When a Ga atom (bonded to 4 O; 3.33 Å from the defect) at interstitial H (charge -1; as H on metal; nearest metals Zn at 1.7 Å, Zn at 1.8 Å, In at 2.2 Å, Zn at 2.5 Å and In at 3.2 Å) in InGaZnO₄ in the amorphous phase is calculated with r2SCAN meta-GGA (remark: not checked against measurements; a learned potential made the glass; usually not the lowest form at this charge; without the cell's charged background, about 0.2 eV higher per unit of positive charge; with the core hole its sign may differ), the initial-state Ga 1s binding energy relative to the average for gallium in the defect-free film is 0.22 eV and the defect-induced initial-state shift in the Ga 1s binding energy of the same atom is 0.01 eV.
When the reaction O-H* + SiMe3(NC4H8) → O-SiMe2(NC4H8)* + CH4 (first ligand exchange) on α-cristobalite SiO₂(101) surface with a single-silanol density of 4.9 nm⁻² (surface cell area 1.63 nm²) is calculated with r2SCAN+rVV10, the product-state bond length of the newly formed Si–O bond is 1.68 angstrom.